Simulation summary

Formula; Case; Functional; Remark; Result
W_5/ML-WS2 (ML = monolayer); lowest-lying isomer found, unreacted with the support; GGA-PBEsol; "the same calculation in r2SCAN+rVV10 missed its lab check; the intact adatom is only metastable; rests on an intact structure that is metastable against reacting with the surface"; "cluster binding energy per atom vs. separated adatoms on the surface (positive = bound) 3.68 eV; energy required to detach a single atom from the cluster onto the bare surface as an isolated adatom 4.32 eV"
2-atom magnesium cluster supported on monolayer SnS2 in the 1T phase; minimum-energy geometry found, adsorbate–surface reaction allowed; GGA-PBEsol; "the same calculation in r2SCAN+rVV10 missed its lab check; it reacts with the surface, and a lower structure may well be missing"; "cluster binding energy per atom vs. separated adatoms on the surface (positive = bound) 0.13 eV; energy per atom relative to the bulk metal -0.68 eV; Eb/n relative to isolated gas-phase atoms (positive = bound) 2.40 eV"
a 2-atom Co cluster on bare α-MoO3(010); lowest form found, unreacted with the surface; GGA-PBEsol; "the same calculation in r2SCAN+rVV10 missed its lab check; an atom lies within the surface; may include a change of the surface itself; includes the cost of raising sunken adatoms to the surface; a cluster changed between flat and heaped in this method; the flat form isn't level"; "cluster binding energy per atom vs. separated adatoms on the surface (positive = bound) -0.46 eV; energy required to detach a single atom from the cluster onto the bare surface as an isolated adatom -0.92 eV"
a 3-atom In cluster on hydroxylated monoclinic HfO2(-111), with 2.3 terminal OH and 2.3 bridging OH per nm²; lowest form found, unreacted with the surface; GGA-PBEsol; the same calculation in r2SCAN+rVV10 missed its lab check; "cluster binding energy per atom vs. separated adatoms on the surface (positive = bound) 0.31 eV; energy required to detach a single atom from the cluster onto the bare surface as an isolated adatom 0.45 eV; Eb/n relative to isolated gas-phase atoms (positive = bound) 1.72 eV"
adsorbed Pd cluster of size n = 5 on Ir(111); lowest-lying isomer found, unreacted with the support; RPBE; the same calculation in r2SCAN+rVV10 missed its lab check; "cluster binding energy per atom vs. separated adatoms on the surface (positive = bound) 0.16 eV; energy required to detach a single atom from the cluster onto the bare surface as an isolated adatom 0.28 eV; Eb/n relative to isolated gas-phase atoms (positive = bound) 3.10 eV; energy required to break up into separate 3- and 2-atom clusters on the surface 0.38 eV"
bismuth cluster (n = 4) on a bare ZrN(100) substrate; lowest-lying isomer found, unreacted with the support; r2SCAN+rVV10; this method missed its lab check; "cluster binding energy per atom vs. separated adatoms on the surface (positive = bound) -0.01 eV; Eb/n relative to isolated gas-phase atoms (positive = bound) 2.99 eV; energy required to break up into separate 2- and 2-atom clusters on the surface 0.60 eV"
a 2-atom Re cluster on bare GaN(10-10); lowest form found, unreacted with the surface; GGA-PBEsol; "the same calculation in r2SCAN+rVV10 missed its lab check; rests on an intact structure that is metastable against reacting with the surface"; "cluster binding energy per atom vs. separated adatoms on the surface (positive = bound) 1.12 eV; energy required to detach a single atom from the cluster onto the bare surface as an isolated adatom 2.23 eV; energy per atom relative to the bulk metal 3.67 eV; Eb/n relative to isolated gas-phase atoms (positive = bound) 5.12 eV"
3-atom Ir cluster on Si(100)-(2×1):Cl with one Cl on each dimer atom; minimum-energy geometry found, adsorbate–surface reaction allowed; rev-vdW-DF2; "the same calculation in r2SCAN+rVV10 missed its lab check; an atom lies within the surface; may include a change of the surface itself; the lowest form lies wholly beneath the top layer; it reacts with the surface, and a lower structure may well be missing"; cluster binding energy per atom vs. separated adatoms on the surface (positive = bound) 0.87 eV
Pt_5/ML-MoTe2 (ML = monolayer); lowest-lying isomer found, unreacted with the support; GGA-PBEsol; the same calculation in r2SCAN+rVV10 missed its lab check; "cluster binding energy per atom vs. separated adatoms on the surface (positive = bound) 0.56 eV; energy required to detach a single atom from the cluster onto the bare surface as an isolated adatom 0.64 eV; energy per atom relative to the bulk metal 1.85 eV; energy required to break up into separate 3- and 2-atom clusters on the surface 1.91 eV"
4-atom Mg cluster on the bare (001) surface of tetragonal, β-Mo2N-type W2N; lowest-lying isomer found, unreacted with the support; GGA-PBEsol; "the same calculation in r2SCAN+rVV10 missed its lab check; a larger cell may hold a lower, longer shape; the surface is metastable, as it has a lower form"; "cluster binding energy per atom vs. separated adatoms on the surface (positive = bound) 0.27 eV; energy required to detach a single atom from the cluster onto the bare surface as an isolated adatom 0.50 eV; energy per atom relative to the bulk metal -0.64 eV; Eb/n relative to isolated gas-phase atoms (positive = bound) 2.36 eV; energy required to break up into separate 2- and 2-atom clusters on the surface 0.70 eV"
5-atom Mg cluster on hydroxylated α-Al2O3(0001), with 15.3 bridging OH per nm²; lowest-lying isomer found, unreacted with the support; r2SCAN+rVV10; this method missed its lab check; "cluster binding energy per atom vs. separated adatoms on the surface (positive = bound) 0.41 eV; energy per atom relative to the bulk metal 0.88 eV; Eb/n relative to isolated gas-phase atoms (positive = bound) 0.94 eV; energy required to break up into separate 3- and 2-atom clusters on the surface 1.30 eV"
cluster of 2 titanium atoms on the bare (001) face of C54 TiSi2; minimum-energy geometry found, adsorbate–surface reaction allowed; RPBE; "the same calculation in r2SCAN+rVV10 missed its lab check; may include a change of the surface itself; it reacts with the surface, and a lower structure may well be missing; the thin slab distorts; the surface is metastable, as it has a lower form"; "cluster binding energy per atom vs. separated adatoms on the surface (positive = bound) -1.19 eV; energy per atom relative to the bulk metal -0.59 eV; Eb/n relative to isolated gas-phase atoms (positive = bound) 5.40 eV"